Computed values

Formula	Space group	System	Functional	Remark	Result
HfAgScS₄	Imma	-1% uniaxial strain along [010]	r2SCAN	-	calculated minimum direct energy gap 0.993 eV
C₄H₈N₂O₃	P2₁	at 1 GPa	HSE06+D3	-	maximum first-shell bond length around oxygen 1.261 angstrom; ΔV/V0 -3.812 %
In₂B₂Al₃P₇	R3m	-	r2SCAN	-	directionally averaged hole effective mass (harmonic mean) 0.317 m₀
HgPb₃S₄	P1	-	r2SCAN	doubtful	directionally averaged hole effective mass (harmonic mean) 0.235 m₀
PtNi2Ge4	R-3m	-	MACE-MPA-0 (machine-learned potential)	-	V/N 15.8 Å³ per atom
CsCN	Pmmn	-	r2SCAN	-	conduction-band effective mass 0.96 m₀
CoRhIrV	Pmmm	at 2 GPa	HSE06	-	V/N 12.4 Å³ per atom
PNO	I212121	-	LDA	-	transverse elastic wave velocity in the polycrystal 4.400 km/s; θD from elastic constants 625.6 K
GaNb₄C₃	P6₃/mmc	+1.6% biaxial strain in the (0001) plane	r2SCAN	-	V/N 13.1 Å³ per atom
InNi₄	Imma	-	PBEsol	-	longitudinal wave speed cL in a polycrystal 5.228 km/s; transverse elastic wave velocity in the polycrystal 2.500 km/s; θD from elastic constants 364.0 K
Sb₃Se₄	P6₃/m	-	optB88-vdW	-	calculated bandgap 0.00 eV
Ga₂AgPt₃	P4/mmm	-	PET-OMAD-S (machine-learned potential)	-	elastic tensor component C44 50.99 GPa; Hill-averaged Poisson ratio 0.383; longitudinal wave speed cL in a polycrystal 3.936 km/s; transverse elastic wave velocity in the polycrystal 1.717 km/s; θD from elastic constants 234.4 K
ZnIrLaCa	Amm2	-0.75% uniaxial strain along [001]	rev-vdW-DF2	-	N(E) within ~0.2 eV of EF 0.684 states/eV per atom; mean magnitude of the group velocity on the Fermi surface 3.577 10⁵ m/s
Ag₇Si₂	P3̄m1	-	PET-OMat-S (machine-learned potential)	-	elastic tensor component C44 10.57 GPa; Hill-averaged Poisson ratio 0.441; longitudinal wave speed cL in a polycrystal 3.416 km/s; transverse elastic wave velocity in the polycrystal 1.110 km/s; θD from elastic constants 145.6 K
BiIn₂Au₆	C2/m	-	r2SCAN	-	V/N 20.4 Å³ per atom
Al₆Pt₅	Immm	-	AM05	doubtful: it includes the strain energy of another functional's geometry	formation energy -0.92 eV per atom
NbSrPS₂	P4/mmm	-	PBEsol	-	N(E) within ~0.2 eV of EF 0.340 states/eV per atom
V₂LaO₆	C2/m	+3% biaxial strain in the (010) plane, other dimensions held	vdW-DF2	-	net magnetic moment μ 0.11 μ_B/atom
MnP-type MoAs	-	-	HSEsol	-	calculated bandgap 0.00 eV
YNbS4	I41/a	-	MACE-MPA-0+D3(BJ) (machine-learned potential)	-	V/N 22.0 Å³ per atom
Al₂TiSr₃O₉	P3̄m1	-	r2SCAN	-	formation energy -3.11 eV per atom
LiYTi2O6	R3	+1% uniaxial strain along [11-20], other dimensions held	HSE06	-	mean distance to the closest neighbouring atom 1.925 angstrom; shortest bond length from Y to its first coordination sphere 2.225 angstrom; maximum first-shell bond length around yttrium 2.370 angstrom
PtMoHf₂	P4/mmm	-	optB88-vdW	-	elastic tensor component C13 114.8 GPa; elastic tensor component C33 285.9 GPa; elastic tensor component C44 58.43 GPa; Hill-averaged Poisson ratio 0.333; longitudinal wave speed cL in a polycrystal 4.215 km/s; transverse elastic wave velocity in the polycrystal 2.108 km/s
Ti3FeCu	Fmmm	-	r2SCAN	-	formation energy 0.00 eV per atom